LiNbO2 (P63/mmc), -3% uniaxial strain along [1-100]; HSE; mean transverse normal strain 0.612 %
monoclinic C4H4Cl2HgN2O (P2_1/c), pressurized to 3 GPa; SCAN+rVV10; electron effective mass 1.59 m₀
orthorhombic MnPbSb2O8 (Cmmm); SevenNet-l3i5 (machine-learned potential); average volume per atom 13 Å3/atom
monoclinic Cu2SiS3 (Cc), +1.5% biaxial strain in the (001) plane; GGA-PBEsol; electron effective mass 0.20 m₀
hexagonal intermetallic CaAgBi (P-6m2); SCAN (remark: doubtful: it includes the strain energy of another functional's geometry); heat of formation -0.6 eV/atom
tetragonal Mn2AgSnTe4 (manganese silver tin telluride) (I-42m); r²SCAN (remark: doubtful); electronic density of states near the Fermi level (within about 0.2 eV) 0.481 states/eV per atom
orthorhombic intermetallic CaPdPb4 (Cmcm); r²SCAN; heat of formation -0.3 eV/atom
monoclinic La3B2C2As2 (C2/m); GGA-PBEsol; electronic density of states near the Fermi level (within about 0.2 eV) 0.287 states/eV per atom
trigonal SnPt2S2Se4 (P-3m1); r2SCAN+D3(BJ); average volume per atom 22 Å3/atom
trigonal CGe13Si2 (P3m1); GGA-PBEsol; heat of formation 0.2 eV/atom
orthorhombic intermetallic W2Ru5Cu (Amm2); HSE; Debye temperature from elastic constants 462.9 K
tetragonal intermetallic Y4Pt4GaSn (P4/mnc); GGA-PBEsol; electronic density of states near the Fermi level (within about 0.4 eV) 0.558 states/eV per atom; energy per atom referenced to the P4/m atomic arrangement -3.036 meV/atom
rhombohedral AgBiTe2 (silver bismuth telluride) (R3m); optPBE-vdW (remark: without LO-TO splitting); ω_max(Γ) 142 1/cm
triclinic ordered HgTe0.5S0.5 (P1), uniaxial [100] strain of +3.6%; r²SCAN; computed band-gap energy 1.0 eV
VRh3 (Pm-3m), -1.6% biaxial strain in the (001) plane; vdW-DF-C09; ⟨v_F⟩ 4.914 10⁵ m/s; elastic strain energy 10.66 meV/atom; avg. in-plane stress (+ = tension) -8.378 GPa
tetragonal intermetallic MnRu2Al3 (P4/mmm); HSE (remark: doubtful); average volume per atom 14 Å3/atom